Relaxed structures from a DFT study of C substituting for Si at the coincidence interface of Si-terminated NiSi2(111) with Ta-terminated WC-type TaN(0001)

They can include metastable forms and reference structures, such as a clean host or a free molecule. Learned potentials proposed many of the starting structures, and made any amorphous part.

A periodic cell (CN36Ni35Si69Ta48), relaxed in r2SCAN with the first 45 atoms held:
189
Lattice="9.52 3.2978 0 -7.616 6.5957 0 0 0 26.9676" pbc="T T T"
Si 3.81 4.396 0.139
N -1.902 5.495 21.661
N 4.791 1.666 21.769
N 1.925 2.19 21.811
N -0.964 2.732 21.757
N 6.663 3.867 21.811
N 0.955 4.912 21.769
N -4.764 6.065 21.757
N -7.614 6.595 21.839
N 5.684 6.611 21.769
N 2.842 7.132 21.811
N 0.023 7.69 21.757
N 3.81 4.396 21.869
Ta -2.245 3.911 23.131
Ta -0.358 5.991 23.131
Ta -3.103 6.585 23.131
Ta 6.404 2.234 23.228
Ta 0.64 3.231 23.228
Ta 4.386 7.724 23.228
Ta -1.256 1.156 23.312
Ta -5.983 7.106 23.312
Ta 1.533 8.225 23.312
Ta 3.572 2.708 23.351
Ta 5.392 5.034 23.351
Ta 2.467 5.447 23.351
Si -1.953 3.098 25.421
Si 5.538 3.337 25.393
Si 2.029 3.43 25.393
Si 3.864 6.422 25.393
Si -7.614 6.595 25.382
Si -3.953 6.738 25.421
Si 0.2 6.65 25.421
Ni -1.902 5.495 25.767
Ni 0.037 2.178 26.053
Ni -5.744 5.476 26.053
Ni 0.002 8.833 26.053
Ni 3.757 2.24 26.371
Ni 5.704 5.428 26.371
Ni 1.97 5.52 26.371
Si -3.798 4.416 26.811
Si -0.019 4.393 26.811
Si -1.889 7.677 26.811
Si 1.878 1.098 26.934
Si 7.633 4.372 26.934
Si 1.92 7.719 26.934
Si -1.914 5.505 1.308
Si -5.725 5.507 1.449
Si -0.001 8.799 1.448
Si -0.013 2.208 1.452
Si 3.788 2.227 1.637
Si 1.911 5.502 1.638
Si 5.684 5.49 1.635
Ni -1.875 7.678 2.243
Ni 1.857 1.088 2.314
Ni -0.06 4.396 2.266
Ni 7.635 4.385 2.305
Ni -3.817 4.454 2.25
Ni 1.898 7.74 2.332
Ni 3.792 4.407 2.469
Si -0.02 0.016 3.144
Si -1.942 3.305 3.078
Si 1.857 3.301 3.099
Si 5.721 3.288 3.093
Si -3.806 6.627 3.067
Si -0.005 6.597 3.095
Si 3.808 6.631 3.113
Si -0.061 4.418 4.633
Si 7.598 4.417 4.644
Si -3.827 4.453 4.614
Si -1.895 7.704 4.61
Si 1.86 1.112 4.653
Si 3.775 4.416 4.731
Si 1.889 7.731 4.676
Ni -1.973 3.313 5.415
Ni 1.838 3.312 5.423
Ni 5.691 3.306 5.416
Ni -3.812 6.66 5.409
Ni 9.477 3.333 5.488
Ni -0.004 6.618 5.456
Ni 3.812 6.62 5.46
Si 3.769 2.249 6.232
Si -5.717 5.534 6.175
Si -1.93 5.51 6.226
Si 1.889 5.51 6.241
Si -0.069 2.257 6.264
Si 5.699 5.49 6.299
Si -0.053 8.819 6.27
Si -1.961 3.339 7.803
Si 5.656 3.319 7.781
Si 1.841 3.369 7.774
Si 9.443 3.361 7.788
Si -3.812 6.633 7.765
Si -0.044 6.619 7.829
Si 3.847 6.605 7.816
Ni -5.705 5.515 8.443
Ni -1.938 5.53 8.517
Ni -0.025 2.343 8.576
Ni 3.75 2.268 8.557
Ni 1.911 5.529 8.565
Ni -0.092 8.881 8.608
Ni 5.726 5.469 8.674
Si 1.821 1.11 9.161
Si 1.852 7.752 9.171
Si -2.022 7.643 9.436
Si -3.784 4.437 9.474
Si 3.762 4.446 9.463
Si -0.133 4.466 9.589
Si 7.613 4.428 9.682
C -0.343 1.814 10.492
Si -5.864 5.474 10.72
Si 3.512 2.182 10.849
Si 1.708 5.562 10.914
Si -0.342 8.849 10.918
Si 5.545 5.489 11.065
Ni 1.451 1.087 11.368
Ni 1.692 7.826 11.385
Ni -4.117 4.359 11.762
Ni 3.518 4.46 11.835
Ni -2.274 7.653 11.803
Si -0.558 2.443 12.248
Ni 7.118 4.206 12.177
Ni 0.03 4.642 12.185
Si 5.216 3.189 12.449
Si -2.123 5.414 12.379
Si -4.413 6.599 12.363
Si 3.42 6.74 12.435
Si -0.06 6.963 12.401
Si 1.682 9.8 12.434
Si 1.86 3.097 12.489
Ta 1.602 0.59 14.452
Ta -1.252 1.094 14.536
Ta -2.24 3.83 14.469
Ta -5.017 4.416 14.54
Ta 5.407 4.963 14.474
Ta 2.533 5.434 14.534
Ta 1.626 8.174 14.464
Ta -1.24 8.764 14.513
Ta 3.519 2.788 14.552
Ta 0.573 3.298 14.617
Ta -0.325 5.978 14.631
Ta -3.144 6.642 14.579
N 4.789 1.667 16.013
N 1.913 2.207 15.996
N -0.968 2.728 16.024
N -3.799 3.291 15.989
N 6.66 3.845 15.969
N 3.817 4.404 16.003
N -1.925 5.472 16.018
N -4.758 6.079 15.983
N 2.885 7.118 15.963
N 0.028 7.679 15.999
N 1.921 9.872 15.962
N 0.962 4.933 16.058
Ta -2.225 3.838 17.43
Ta -5.074 4.396 17.43
Ta 8.255 4.383 17.44
Ta 5.402 4.943 17.432
Ta -3.17 6.598 17.441
Ta -6.025 7.143 17.427
Ta 1.602 8.239 17.424
Ta -1.254 8.793 17.434
Ta 3.5 2.749 17.451
Ta 0.639 3.288 17.466
Ta 2.551 5.493 17.453
Ta -0.309 6.04 17.456
N 4.769 1.659 18.887
N 1.915 2.19 18.899
N -0.951 2.734 18.889
N 6.668 3.849 18.893
N 3.817 4.396 18.906
N 0.969 4.938 18.898
N -1.904 5.491 18.87
N -4.765 6.047 18.88
N -7.609 6.59 18.891
N 5.706 6.588 18.881
N 2.859 7.141 18.893
N 0.015 7.7 18.883
Ta 6.359 2.208 20.341
Ta 0.644 3.282 20.349
Ta -2.227 3.837 20.306
Ta -0.303 6.042 20.311
Ta -3.173 6.605 20.306
Ta 4.433 7.694 20.339
Ta 1.589 0.55 20.358
Ta 3.501 2.753 20.375
Ta 8.252 4.39 20.359
Ta 5.391 4.947 20.371
Ta 2.546 5.487 20.376
Ta 1.596 8.242 20.357

A periodic cell (CN36Ni35Si69Ta48), relaxed in r2SCAN with the first 45 atoms held:
189
Lattice="9.52 3.2978 0 -7.616 6.5957 0 0 0 26.9676" pbc="T T T"
Si 3.81 4.396 0.139
N -1.902 5.495 21.661
N 4.791 1.666 21.769
N 1.925 2.19 21.811
N -0.964 2.732 21.757
N 6.663 3.867 21.811
N 0.955 4.912 21.769
N -4.764 6.065 21.757
N -7.614 6.595 21.839
N 5.684 6.611 21.769
N 2.842 7.132 21.811
N 0.023 7.69 21.757
N 3.81 4.396 21.869
Ta -2.245 3.911 23.131
Ta -0.358 5.991 23.131
Ta -3.103 6.585 23.131
Ta 6.404 2.234 23.228
Ta 0.64 3.231 23.228
Ta 4.386 7.724 23.228
Ta -1.256 1.156 23.312
Ta -5.983 7.106 23.312
Ta 1.533 8.225 23.312
Ta 3.572 2.708 23.351
Ta 5.392 5.034 23.351
Ta 2.467 5.447 23.351
Si -1.953 3.098 25.421
Si 5.538 3.337 25.393
Si 2.029 3.43 25.393
Si 3.864 6.422 25.393
Si -7.614 6.595 25.382
Si -3.953 6.738 25.421
Si 0.2 6.65 25.421
Ni -1.902 5.495 25.767
Ni 0.037 2.178 26.053
Ni -5.744 5.476 26.053
Ni 0.002 8.833 26.053
Ni 3.757 2.24 26.371
Ni 5.704 5.428 26.371
Ni 1.97 5.52 26.371
Si -3.798 4.416 26.811
Si -0.019 4.393 26.811
Si -1.889 7.677 26.811
Si 1.878 1.098 26.934
Si 7.633 4.372 26.934
Si 1.92 7.719 26.934
Si -1.937 5.511 1.306
Si -0.035 2.214 1.443
Si -5.75 5.521 1.447
Si -0.034 8.814 1.442
Si 3.757 2.238 1.635
Si 1.884 5.519 1.629
Si 5.654 5.506 1.633
Ni -0.082 4.402 2.238
Ni -1.907 7.684 2.232
Ni 1.825 1.102 2.319
Ni 7.604 4.407 2.306
Ni -3.847 4.467 2.255
Ni 1.857 7.765 2.308
Ni 3.757 4.423 2.461
Si -1.969 3.328 3.059
Si 1.823 3.318 3.094
Si 5.685 3.298 3.064
Si 9.463 3.333 3.135
Si -3.841 6.644 3.063
Si -0.038 6.603 3.059
Si 3.758 6.653 3.084
Si -0.106 4.428 4.602
Si -3.893 4.48 4.617
Si 7.534 4.451 4.64
Si -1.955 7.719 4.59
Si 1.812 7.772 4.646
Si 1.801 1.14 4.657
Si 3.712 4.451 4.72
Ni 1.791 3.342 5.422
Ni 5.628 3.321 5.371
Ni -2.021 3.356 5.399
Ni -0.063 6.615 5.393
Ni -3.875 6.688 5.404
Ni 3.71 6.673 5.406
Ni 9.405 3.372 5.482
Si -0.121 2.291 6.236
Si 3.713 2.276 6.233
Si 1.818 5.54 6.242
Si 5.602 5.536 6.176
Si -5.786 5.573 6.159
Si -1.995 5.555 6.213
Si -0.121 8.82 6.187
Si 5.56 3.371 7.741
Si -2.061 3.394 7.79
Si 1.77 3.393 7.789
Si 9.343 3.418 7.8
Si -0.138 6.631 7.762
Si -3.913 6.679 7.774
Si 3.696 6.672 7.772
Ni -5.832 5.589 8.419
Ni 5.553 5.556 8.444
Ni -0.143 2.353 8.546
Ni -2.04 5.58 8.504
Ni -0.205 8.845 8.47
Ni 3.679 2.308 8.564
Ni 1.78 5.546 8.578
Si 1.743 1.19 9.213
Si 1.755 7.8 9.161
Si 7.453 4.525 9.287
Si -3.908 4.441 9.402
Si 3.729 4.525 9.467
Si -2.091 7.693 9.462
Si -0.239 4.534 9.552
Si -5.905 5.628 10.707
Si -0.26 8.879 10.768
Si 3.655 2.333 10.906
Si 1.725 5.585 10.916
Si -0.244 2.422 11.003
Ni 1.698 1.219 11.429
Ni 1.698 7.903 11.378
Ni 7.554 4.381 11.509
Si 5.711 5.632 11.605
Ni -4.186 4.511 11.679
Ni 3.656 4.522 11.902
Ni -2.184 7.805 11.877
Ni -0.064 4.567 11.974
Si -0.086 0.103 12.385
Si 1.812 3.292 12.408
Si 5.666 3.37 12.399
Si -2.089 5.496 12.394
Si -4.292 6.69 12.392
Si 3.358 6.818 12.392
Si -0.044 7.029 12.384
C -3.674 3.328 13.217
Ta 1.622 8.175 14.417
Ta 1.625 0.577 14.467
Ta 3.529 2.759 14.501
Ta -4.996 4.412 14.548
Ta 8.27 4.367 14.528
Ta 5.409 4.948 14.501
Ta 2.562 5.435 14.535
Ta 0.606 3.286 14.613
Ta -2.159 3.832 14.561
Ta -0.293 5.967 14.605
Ta -3.117 6.65 14.618
Ta -1.25 8.749 14.567
N 1.925 9.874 15.94
N 4.791 1.668 16.041
N 1.937 2.2 15.992
N -0.945 2.707 16.05
N -3.788 3.289 16.011
N 6.669 3.828 15.997
N 3.825 4.387 16.003
N -4.735 6.062 16.013
N 2.893 7.121 15.964
N 0.048 7.67 15.998
N 0.981 4.921 16.051
N -1.89 5.478 16.052
Ta 3.508 2.744 17.45
Ta -5.065 4.392 17.441
Ta 8.265 4.377 17.439
Ta 5.408 4.935 17.448
Ta 2.561 5.488 17.45
Ta -6.013 7.136 17.429
Ta 1.613 8.234 17.417
Ta 0.652 3.28 17.464
Ta -2.207 3.832 17.452
Ta -0.292 6.034 17.457
Ta -3.158 6.594 17.456
Ta -1.245 8.788 17.45
N 4.774 1.657 18.897
N 1.923 2.186 18.902
N -0.94 2.727 18.897
N 6.676 3.845 18.902
N 3.82 4.39 18.911
N 0.978 4.934 18.901
N -1.891 5.489 18.88
N -4.759 6.044 18.889
N -7.602 6.585 18.892
N 5.712 6.584 18.891
N 2.864 7.138 18.895
N 0.026 7.696 18.886
Ta 6.363 2.206 20.346
Ta 0.649 3.28 20.349
Ta -2.222 3.834 20.311
Ta -0.298 6.04 20.312
Ta -3.169 6.603 20.311
Ta 4.436 7.692 20.342
Ta 3.503 2.751 20.376
Ta 8.257 4.387 20.361
Ta 5.394 4.944 20.375
Ta 2.55 5.485 20.376
Ta -6.024 7.144 20.358
Ta 1.6 8.241 20.356

A slab (CN36Ni35Si69Ta48), relaxed in r2SCAN with the first 45 atoms held:
189
Lattice="9.52 3.2978 0 -7.616 6.5957 0 0 0 37.73" pbc="T T F"
N -1.901 5.497 13.609
N 4.792 1.668 13.718
N -0.963 2.733 13.705
N 0.956 4.913 13.718
N -4.764 6.067 13.705
N 5.685 6.612 13.718
N 0.023 7.691 13.705
N 0.003 0 13.788
N 1.926 2.192 13.76
N 6.664 3.868 13.76
N 3.811 4.398 13.818
N 2.843 7.133 13.76
Ta -2.244 3.912 15.079
Ta -0.357 5.992 15.079
Ta -3.102 6.586 15.079
Ta 6.405 2.235 15.177
Ta 0.641 3.232 15.177
Ta 4.386 7.726 15.177
Ta -1.255 1.158 15.26
Ta 3.573 2.709 15.299
Ta 5.392 5.036 15.299
Ta 2.468 5.448 15.299
Ta -5.982 7.107 15.26
Ta 1.534 8.226 15.26
Si 0.003 0 17.331
Si 5.538 3.339 17.341
Si 2.03 3.431 17.341
Si 3.864 6.423 17.341
Si -1.952 3.1 17.37
Si -3.952 6.74 17.37
Si 0.2 6.652 17.37
Ni -1.901 5.497 17.716
Ni 0.037 2.179 18.001
Ni -5.744 5.477 18.001
Ni 0.003 8.835 18.001
Ni 3.757 2.242 18.319
Ni 5.705 5.429 18.319
Ni 1.97 5.522 18.319
Si -3.797 4.417 18.76
Si -0.018 4.395 18.76
Si -1.888 7.679 18.76
Si 1.878 1.1 18.882
Si 7.633 4.373 18.882
Si 1.921 7.72 18.882
Si 3.811 4.398 19.055
C -0.947 2.745 5.255
Ta -1.268 1.098 6.449
Ta 0.64 3.3 6.447
Ta -2.221 3.849 6.439
Ta 1.576 0.563 6.523
Ta 3.521 2.758 6.516
Ta -5.099 4.416 6.512
Ta 5.412 4.953 6.525
Ta 2.569 5.509 6.516
Ta -0.316 6.032 6.514
Ta -3.192 6.62 6.505
Ta 1.587 8.218 6.515
Ta -1.274 8.769 6.512
N 4.762 1.654 7.983
N 1.922 2.196 7.987
N -0.948 2.746 7.981
N 6.656 3.84 7.987
N 3.826 4.404 7.983
N 0.967 4.958 7.982
N -1.905 5.511 7.972
N -4.773 6.058 7.974
N 5.698 6.597 7.982
N 2.858 7.145 7.988
N 0.001 7.682 7.974
N 1.912 9.882 7.987
Ta 1.585 0.555 9.405
Ta -1.267 1.097 9.393
Ta 6.351 2.2 9.4
Ta 3.496 2.753 9.41
Ta 0.641 3.298 9.387
Ta -2.222 3.848 9.374
Ta -5.079 4.4 9.4
Ta 5.4 4.949 9.409
Ta 2.545 5.496 9.41
Ta -0.313 6.042 9.386
Ta -3.174 6.6 9.387
Ta 1.589 8.244 9.406
N 4.764 1.66 10.847
N -0.948 2.743 10.836
N 0.963 4.94 10.845
N -1.903 5.496 10.82
N -4.766 6.051 10.847
N 5.707 6.595 10.845
N 0.008 7.698 10.847
N 0 0.001 10.863
N 1.911 2.2 10.86
N 6.668 3.853 10.859
N 3.813 4.399 10.873
N 2.854 7.143 10.861
Ta 1.587 0.555 12.315
Ta 6.357 2.21 12.296
Ta 3.499 2.755 12.329
Ta 0.643 3.287 12.292
Ta -2.225 3.841 12.253
Ta 8.251 4.395 12.311
Ta 5.391 4.95 12.328
Ta 2.544 5.489 12.328
Ta -0.305 6.044 12.257
Ta -3.174 6.607 12.257
Ta 4.433 7.697 12.296
Ta 1.593 8.245 12.316
Si -1.899 5.498 20.216
Si 0.002 2.197 20.357
Si -5.708 5.501 20.358
Si 0.007 8.796 20.358
Si 3.804 2.222 20.545
Si 1.931 5.493 20.546
Si 5.701 5.48 20.546
Ni -3.794 4.442 21.149
Ni -1.867 7.668 21.147
Ni 1.875 1.082 21.218
Ni -0.036 4.381 21.15
Ni 7.651 4.381 21.219
Ni 1.908 7.735 21.214
Ni 3.813 4.398 21.387
Si 0.003 0.001 22.029
Si -1.915 3.302 21.969
Si 1.876 3.289 21.997
Si 5.742 3.273 21.997
Si -3.794 6.61 21.968
Si 0.011 6.581 21.964
Si 3.822 6.633 21.992
Si 1.895 1.091 23.549
Si -3.794 4.427 23.506
Si -0.015 4.39 23.507
Si -1.879 7.678 23.505
Si 1.907 7.716 23.543
Si 3.818 4.401 23.644
Si 7.638 4.396 23.55
Ni -1.915 3.302 24.312
Ni 1.883 3.293 24.325
Ni 5.742 3.273 24.325
Ni -3.798 6.617 24.306
Ni 0.02 6.582 24.296
Ni 3.822 6.636 24.314
Ni 0.002 0.002 24.359
Si -0.011 2.202 25.115
Si 3.81 2.207 25.113
Si -5.7 5.519 25.12
Si -1.899 5.506 25.089
Si 1.919 5.503 25.099
Si 5.711 5.494 25.094
Si 0.014 8.775 25.121
Si 0.007 6.591 26.643
Si -0.002 0.01 26.679
Si -1.903 3.306 26.661
Si 1.9 3.304 26.671
Si 5.725 3.29 26.671
Si -3.805 6.608 26.656
Si 3.823 6.619 26.656
Ni 0 2.205 27.422
Ni 3.809 2.208 27.437
Ni -5.707 5.516 27.435
Ni -1.899 5.514 27.397
Ni 1.921 5.511 27.413
Ni 5.708 5.495 27.401
Ni 0.007 8.78 27.437
Si 1.889 1.12 28.243
Si -3.787 4.396 28.208
Si -0.01 4.403 28.206
Si 3.824 4.414 28.235
Si 7.614 4.414 28.213
Si -1.903 7.684 28.241
Si 1.915 7.702 28.23
Si 3.814 2.202 29.811
Si -5.712 5.509 29.8
Si -1.9 5.477 29.837
Si 1.923 5.511 29.788
Si 5.743 5.509 29.84
Si 0.009 8.781 29.801
Si -0.02 2.223 29.851
Ni -3.84 4.42 30.436
Ni 0.048 4.435 30.434
Ni 7.623 4.35 30.44
Ni 1.932 1.09 30.508
Ni 3.788 4.391 30.5
Ni -1.897 7.727 30.506
Ni 1.915 7.7 30.512
Si -0.008 0.028 31.204
Si 1.879 3.306 31.203
Si 5.726 3.327 31.208
Si -3.788 6.575 31.213
Si -0.007 6.581 31.205
Si 3.843 6.6 31.2

A slab (CN36Ni35Si69Ta48), relaxed in r2SCAN with the first 45 atoms held:
189
Lattice="9.52 3.2978 0 -7.616 6.5957 0 0 0 37.73" pbc="T T F"
N -1.901 5.497 13.609
N 4.792 1.668 13.718
N -0.963 2.733 13.705
N 0.956 4.913 13.718
N -4.764 6.067 13.705
N 5.685 6.612 13.718
N 0.023 7.691 13.705
N 0.003 0 13.788
N 1.926 2.192 13.76
N 6.664 3.868 13.76
N 3.811 4.398 13.818
N 2.843 7.133 13.76
Ta -2.244 3.912 15.079
Ta -0.357 5.992 15.079
Ta -3.102 6.586 15.079
Ta 6.405 2.235 15.177
Ta 0.641 3.232 15.177
Ta 4.386 7.726 15.177
Ta -1.255 1.158 15.26
Ta 3.573 2.709 15.299
Ta 5.392 5.036 15.299
Ta 2.468 5.448 15.299
Ta -5.982 7.107 15.26
Ta 1.534 8.226 15.26
Si 0.003 0 17.331
Si 5.538 3.339 17.341
Si 2.03 3.431 17.341
Si 3.864 6.423 17.341
Si -1.952 3.1 17.37
Si -3.952 6.74 17.37
Si 0.2 6.652 17.37
Ni -1.901 5.497 17.716
Ni 0.037 2.179 18.001
Ni -5.744 5.477 18.001
Ni 0.003 8.835 18.001
Ni 3.757 2.242 18.319
Ni 5.705 5.429 18.319
Ni 1.97 5.522 18.319
Si -3.797 4.417 18.76
Si -0.018 4.395 18.76
Si -1.888 7.679 18.76
Si 1.878 1.1 18.882
Si 7.633 4.373 18.882
Si 1.921 7.72 18.882
Si 3.811 4.398 19.055
C 0.322 9.338 5.348
Ta 1.643 0.571 6.512
Ta -1.26 1.139 6.463
Ta 6.309 2.188 6.461
Ta 3.495 2.754 6.519
Ta 0.639 3.295 6.515
Ta -2.222 3.844 6.508
Ta -5.076 4.402 6.515
Ta 5.353 4.985 6.514
Ta 2.539 5.498 6.52
Ta -0.324 5.989 6.503
Ta -3.168 6.598 6.508
Ta 1.624 8.219 6.464
N 0.009 0.003 7.96
N 4.741 1.646 7.981
N 1.918 2.201 7.983
N -0.944 2.768 7.978
N 6.662 3.854 7.959
N 3.804 4.405 7.986
N 0.955 4.937 7.978
N -1.902 5.487 7.968
N -4.751 6.051 7.977
N 5.704 6.6 7.978
N 2.875 7.13 7.987
N 0.003 7.692 7.953
Ta 1.585 0.55 9.403
Ta -1.267 1.098 9.391
Ta 6.351 2.202 9.385
Ta 3.496 2.753 9.414
Ta 0.641 3.294 9.404
Ta -2.222 3.844 9.391
Ta -5.078 4.4 9.404
Ta 5.398 4.945 9.407
Ta 2.54 5.496 9.414
Ta -0.312 6.05 9.384
Ta -3.169 6.598 9.391
Ta 1.59 8.247 9.391
N 4.767 1.66 10.843
N -0.949 2.739 10.84
N 0.961 4.941 10.846
N -1.9 5.496 10.82
N -4.764 6.05 10.844
N 5.705 6.592 10.846
N 0.009 7.703 10.834
N 0 0 10.853
N 1.913 2.197 10.86
N 6.668 3.851 10.85
N 3.811 4.399 10.87
N 2.853 7.144 10.857
Ta 1.587 0.554 12.315
Ta 6.358 2.21 12.292
Ta 3.5 2.755 12.33
Ta 0.643 3.286 12.298
Ta -2.226 3.84 12.259
Ta 8.251 4.394 12.311
Ta 5.39 4.949 12.328
Ta 2.543 5.49 12.33
Ta -0.305 6.045 12.257
Ta -3.173 6.607 12.259
Ta 4.432 7.697 12.298
Ta 1.593 8.245 12.312
Si -1.898 5.496 20.216
Si 0.003 2.195 20.357
Si -5.707 5.498 20.358
Si 0.007 8.794 20.358
Si 3.805 2.219 20.545
Si 1.932 5.49 20.546
Si 5.702 5.476 20.546
Ni -3.793 4.438 21.148
Ni -0.035 4.379 21.149
Ni -1.866 7.665 21.146
Ni 1.877 1.079 21.217
Ni 7.653 4.378 21.219
Ni 1.908 7.731 21.213
Ni 3.814 4.394 21.386
Si -1.914 3.298 21.968
Si 1.877 3.285 21.996
Si 5.743 3.269 21.997
Si -7.611 6.594 22.028
Si -3.793 6.607 21.967
Si 0.012 6.578 21.963
Si 3.823 6.629 21.991
Si 1.897 1.085 23.548
Si -3.792 4.421 23.505
Si -0.013 4.384 23.506
Si 7.64 4.39 23.549
Si -1.877 7.673 23.505
Si 1.908 7.71 23.542
Si 3.82 4.395 23.643
Ni -1.913 3.296 24.31
Ni 1.885 3.287 24.324
Ni 5.744 3.268 24.325
Ni -3.796 6.611 24.305
Ni 0.021 6.576 24.295
Ni 3.824 6.63 24.313
Ni -7.612 6.592 24.357
Si -0.009 2.196 25.113
Si 3.812 2.2 25.112
Si -5.698 5.512 25.118
Si -1.897 5.5 25.087
Si 1.92 5.497 25.097
Si 5.713 5.488 25.092
Si 0.016 8.769 25.12
Si 0.01 6.583 26.641
Si 0 0.002 26.678
Si -1.9 3.298 26.659
Si 1.903 3.296 26.67
Si 5.728 3.283 26.669
Si -3.802 6.6 26.654
Si 3.826 6.611 26.654
Ni 0.003 2.197 27.421
Ni 3.812 2.199 27.436
Ni -5.704 5.508 27.433
Ni -1.896 5.506 27.396
Ni 1.924 5.502 27.411
Ni 5.711 5.487 27.4
Ni 0.01 8.771 27.436
Si 1.892 1.112 28.241
Si -3.784 4.389 28.206
Si -0.007 4.395 28.204
Si 3.828 4.406 28.233
Si 7.617 4.406 28.21
Si -1.9 7.675 28.239
Si 1.918 7.693 28.227
Si -0.017 2.213 29.848
Si 3.817 2.193 29.809
Si -5.709 5.499 29.797
Si -1.896 5.468 29.834
Si 1.926 5.502 29.786
Si 5.747 5.5 29.837
Si 0.013 8.772 29.799
Ni 7.626 4.341 30.438
Ni -3.836 4.411 30.434
Ni 0.051 4.426 30.432
Ni 1.935 1.081 30.506
Ni 3.792 4.382 30.498
Ni -1.893 7.718 30.505
Ni 1.919 7.691 30.51
Si -0.005 0.019 31.202
Si 1.882 3.297 31.201
Si 5.73 3.318 31.206
Si -3.784 6.565 31.21
Si -0.004 6.572 31.203
Si 3.847 6.591 31.198
